r2SCAN meta-GGA predicts that the Ba-Ni-Rh compound BaNi<sub>2</sub>Rh (R-3m, rhombohedral) has a number of 5p electrons per barium atom in filled states of 6.0, a mean energy of the filled barium 5p states measured from the Fermi level of -13.51 eV, a number of 3d electrons per nickel atom in filled states of 8.9, a mean energy of the filled nickel 3d states measured from the Fermi level of -1.73 eV, a number of 4d electrons per rhodium atom in filled states of 8.5 and a mean energy of the filled rhodium 4d states measured from the Fermi level of -2.49 eV.
r2SCAN meta-GGA gives lanthanum gold germanide (La<sub>2</sub>Au<sub>3</sub>Ge) (Pmm2, orthorhombic) an absorption cross section per particle volume (C<sub>abs</sub>/V) for a small sphere immersed in water, 400 to 700 nm of 21 μm²/μm³ and an absorption cross section per particle volume (C<sub>abs</sub>/V) for a small sphere immersed in water, 700 to 1350 nm of 7.3 μm²/μm³.
r2SCAN+U+rVV10 gives cesium thallium iron iodide (CsTlFe<sub>2</sub>I<sub>8</sub>) (P-3, trigonal) a m<sub>h</sub>* (ab plane) of 4.3 m_e and a hole effective mass along [001] of 2.5 m_e.
r2SCAN meta-GGA gives scandium molybdenum copper carbide (Sc<sub>2</sub>Mo<sub>4</sub>Cu<sub>3</sub>C<sub>3</sub>) (C2/c, monoclinic) a number of 2p electrons per carbon atom in filled states of 3.1 and a mean energy of the filled carbon 2p states measured from the Fermi level of -4.79 eV.
r2SCAN meta-GGA predicts that yttrium cobalt tin carbide (Y<sub>2</sub>Co<sub>2</sub>Sn<sub>2</sub>C) (C2/m, monoclinic) (remark: metallic, and in good metals electrons carry most of the heat) has a bulk/shear modulus ratio of 2.61, a longitudinal wave velocity of 4.77 km/s, a transverse sound velocity of 2.40 km/s, a mean sound speed of 2.69 km/s, a Θ<sub>D</sub> of 303 K and a minimum phonon thermal conductivity of 0.76 W/mK.
r2SCAN meta-GGA gives copper indium tin sulfide (CuInSnS<sub>4</sub>) (Imma, orthorhombic) a bulk/shear modulus ratio of 2.21, a longitudinal wave velocity of 5.09 km/s, a transverse sound velocity of 2.71 km/s, a mean sound speed of 3.02 km/s, a Θ<sub>D</sub> of 327 K and a minimum phonon thermal conductivity of 0.77 W/mK.
r2SCAN meta-GGA gives the La-Sc compound LaSc<sub>3</sub> (Imm2, orthorhombic) a magnetization M of 0.16 μB per atom.
r2SCAN meta-GGA predicts that barium strontium gold germanide (BaSrAuGe<sub>3</sub>) (Fmmm, orthorhombic) (remark: metallic, and in good metals electrons carry most of the heat) has a bulk/shear modulus ratio of 1.48, a longitudinal wave velocity of 3.97 km/s, a transverse sound velocity of 2.37 km/s, a mean sound speed of 2.62 km/s, a Θ<sub>D</sub> of 262 K and a minimum phonon thermal conductivity of 0.54 W/mK.
r2SCAN+U gives NaPuO2(CO3) (P63/mmc) an atomic volume of 12.8 A^3/atom.
r2SCAN meta-GGA predicts that the Sc-Co-Ru-Ga compound Sc<sub>3</sub>CoRu<sub>2</sub>Ga<sub>3</sub> (P-62m, hexagonal) has an abs(C<sub>Q</sub>) for Co of 101 MHz, a highest NQR transition frequency for Co of 21.6 MHz, a zz component of the Ru electric-field-gradient tensor in its principal axis system of 4.06 ×10²¹ V/m², a η<sub>Q</sub>(Ru) of 0.00, an abs(C<sub>Q</sub>) for Ru of 45.1 MHz and a highest NQR transition frequency for Ru of 13.5 MHz.
r2SCAN meta-GGA gives the Ag-In-Sn compound Ag<sub>4</sub>In<sub>3</sub>Sn (Pmm2, orthorhombic) an absorption cross section per particle volume (C<sub>abs</sub>/V) for a small sphere immersed in water, 400 to 700 nm of 8.8 μm²/μm³ and an absorption cross section per particle volume (C<sub>abs</sub>/V) for a small sphere immersed in water, 700 to 1350 nm of 2.3 μm²/μm³.
r2SCAN shifted to the HSE06 gap gives potassium iron neptunium oxide (K<sub>2</sub>FeNp<sub>3</sub>O<sub>12</sub>) (C2/m, monoclinic) a theoretical energy difference ΔE (absorption onset minus band gap) of 0.00 eV, a photon energy at which the direct absorption coefficient reaches 10 μm⁻¹ of 4.08 eV, a direct contribution to the absorption coefficient at 589 nm of 0.00 per μm and a limiting efficiency of a 0.5-micrometre-thick solar cell based on the direct absorption spectrum of 2.6 %.